DFT results

HgZn5S3Se3 (Pmm2), neutral Se vacancy (site 1 of 3), 24-atom cell; DFT-PBEsol; calculated width of the largest electronic gap close to EF 1.569 eV; calculated gap between the highest occupied and lowest unoccupied levels 1.569 eV
orthorhombic NiP2 (nickel diphosphide) (#58), Ag_Ni center, 12.5% Ag substitution; BEEF-vdW; near-Fermi-level density of states (DOS, window half-width ≈ 0.4 eV) 0.319 states/eV per atom
tetragonal Mg-Sc-Au compound MgSc3Au2 (#123); DFT-r2SCAN; near-Fermi-level density of states (DOS, window half-width ≈ 0.4 eV) 0.795 states/eV per atom
trigonal titanium tantalum gallium nitride Ti3TaGa2N2 (#156), W_Ti center (site 2 of 3), 1/12 substitution; DFT-PBEsol; energy of substitution 2.20 eV